Ni₂PdSn₂ (P3m1) by DFT-LDA -> density of electronic states g(E) within roughly 0.2 eV on either side of the Fermi level 0.456 states/eV per atom
CuMoFe2Pt4 (P4/mmm), -0.75% biaxial strain in the (001) plane by TM -> density of electronic states g(E) within roughly 0.2 eV on either side of the Fermi level 0.587 states/eV per atom, spin polarization near the Fermi level -11.68 %, largest local spin magnetic moment μ_spin 2.968 μ_B
gamma-titanium aluminide by HSE03 -> density of electronic states g(E) within roughly 0.2 eV on either side of the Fermi level 0.609 states/eV per atom, average v_F 5.005 10⁵ m/s
Y₂Pt₃PdAl₂ (P3m1), ε_[0001] = -1%, uniaxial by DFT (r2SCAN) -> density of electronic states g(E) within roughly 0.2 eV on either side of the Fermi level 0.512 states/eV per atom, strain energy per atom 0.752 meV per atom, axial stress under uniaxial loading (tensile positive) -1.236 GPa
1T-hafnium ditelluride, [1-100], [11-20] shear strain component = +2.25% by HSE06+D3(BJ) (remark: doubtful: the k-mesh, or the interpolation on it, may be too coarse) -> density of electronic states g(E) within roughly 0.2 eV on either side of the Fermi level 0.094 states/eV per atom
CrB-type LaGa by vdW-DF3-opt2 -> density of electronic states g(E) within roughly 0.2 eV on either side of the Fermi level 1.034 states/eV per atom, average v_F 2.283 10⁵ m/s
PtAuO₂ (P2/m) by mBEEF -> density of electronic states g(E) within roughly 0.2 eV on either side of the Fermi level 0.317 states/eV per atom
Ba₂MgAgAl₄ (C2/m) by r²SCAN+SOC -> density of electronic states g(E) within roughly 0.2 eV on either side of the Fermi level 0.591 states/eV per atom
Zr₃Rh₂Ga₄ (P-6), under 4 GPa by r²SCAN+SOC -> density of electronic states g(E) within roughly 0.2 eV on either side of the Fermi level 0.325 states/eV per atom
Au₂SnSb (P4/mmm), ε = +1.6% along [110], all other strain components zero by DFT (PBEsol) -> density of electronic states g(E) within roughly 0.2 eV on either side of the Fermi level 0.447 states/eV per atom, average v_F 11.31 10⁵ m/s, strain energy per atom 3.350 meV per atom, axial stress under uniaxial loading (tensile positive) 2.847 GPa
Ta₅VCr₂ (I4/mmm), (110) biaxial strain, ε_∥ = +4.5%, ε_⊥ = 0 by DFT (r2SCAN) (remark: doubtful: the average over energy may be far from the value at the Fermi level itself, and can even change the other way) -> density of electronic states g(E) within roughly 0.2 eV on either side of the Fermi level 1.331 states/eV per atom
Ag2CuIn2 (C2/m), +3% biaxial strain in the (010) plane by WC -> density of electronic states g(E) within roughly 0.2 eV on either side of the Fermi level 0.320 states/eV per atom